Calculated properties

SCAN gives NbTaV2O8 [C222] a net moment of 0.33 μB/atom.